1. RbPaOCl$_4$ (C2/m): r2SCAN+rVV10 electrons per atom (filled shells, O 2p) 4.4, band centre from the valence band top (filled shells, O 2p) -2.42 eV, electrons per atom (filled shells, Cl 3p) 5.3, band centre from the valence band top (filled shells, Cl 3p) -1.04 eV